| Compound | Case | Theory | Remark | Result |
|---|---|---|---|---|
| H/O/TiN(111) with a full O layer on the next-layer N sites and an H:O ratio of 1:3, H sitting on O | HfCl4 adsorbed on a full inhibitor layer of trimethoxy(propyl)silane (bound by Si(nPr)(OMe)3 + H* → SiC5H13O2* + CH4O; 1.8 per nm²), surface cell area 1.62 nm² | optB88-vdW//r2SCAN+rVV10 | not checked against measurements | non-dissociative adsorption energy (negative if bound) -0.76 eV |
| an O vacancy with added Se near the interface of amorphous SiO2 on amorphous InGaZnO4 (model 2) | 1.2 Å into the amorphous InGaZnO4 from interface 1 | DFT-r2SCAN | one site in one model; a metastable level in HSE06; the glass itself may hold the carrier; includes a wider rearrangement of the stack; the same calculation in HSE06 missed its lab check | Fermi level above the amorphous InGaZnO4 VBM at which charge states +1 and 0 have equal formation energy 0.41 eV |